DFT results

Formula & Case & Functional & Remark & log10(k/s⁻¹) from the adsorbed state at 300 °C & log10(k/s⁻¹) from the adsorbed state at 400 °C & log10(k/s⁻¹) from the adsorbed state at 500 °C \\
\hline
2×1-reconstructed clean Ge(001) & reaction PH2C(CH3)3(g) → PHC(CH3)3* + H* (dissociative adsorption) at neighbouring atoms of two dimers in one row (bare Ge and bare Ge), surface cell area 2.56 nm² & transition-state theory on RPBE//r2SCAN+rVV10 & r2SCAN+rVV10 missed its lab check on barriers & 6.1 & 7.1 & 7.8 \\